DFT results

1. an As vacancy near the interface of pseudomorphic In0.5Ga0.5P on GaAs(001), 2.1 Å into the GaAs from interface 1, at a site bonded to 4 Ga: HSE06 (remark: one site in one model; a metastable level; the defect moves or rebonds away from this site; includes a wider rearrangement of the stack; not converged with the cell's size; this method missed its lab check) energy of the -2/-3 transition level relative to the valence-band edge of GaAs 0.79 eV, EC − Et (-2/-3, GaAs) 0.46 eV, energy of the -2/-3 transition level relative to the valence-band edge of In0.5Ga0.5P 1.14 eV, EC − Et (-2/-3, In0.5Ga0.5P) 0.62 eV
2. Ga vacancy (V_Ga) near the Al2O3/Ga-terminated GaAs(001) interface, interface 1 (Al2O3 on the upper cation-terminated (001) face of GaAs), 0.1 Å into GaAs, bonded to 2 As + 3 O: HISS (remark: one site in one model; includes a wider rearrangement of the stack; not converged with the cell's size; the same calculation in HSE06 missed its lab check) energy of the -1/-3 transition level relative to the valence-band edge of GaAs 0.81 eV
3. Ga on As's site near the interface of HfO2 on GaAs(110), 7.3 Å into the GaAs from interface 1, the upper (110) face of GaAs against HfO2, at a site bonded to 4 Ga: TASK (remark: one site in one model; one charge is only metastable; the same calculation in HSE06 missed its lab check) energy of the +2/+1 transition level relative to the valence-band edge of GaAs -0.68 eV, energy of the +1/0 transition level relative to the valence-band edge of GaAs -0.10 eV
4. interface-adjacent H interstitial at the coherent Al0.25Ga0.75As/GaAs(001) heterointerface, 0.1 Å from interface 1 toward the GaAs bulk, bonded to 1 As and 1 Ga when q = +1, to 1 Ga when q = -1: HSE06 (remark: one site in one model; this method missed its lab check) energy of the +1/-1 transition level relative to the valence-band edge of GaAs 0.80 eV, EC − Et (+1/-1, GaAs) 0.45 eV, energy of the +1/-1 transition level relative to the valence-band edge of Al0.25Ga0.75As 0.93 eV, EC − Et (+1/-1, Al0.25Ga0.75As) 0.64 eV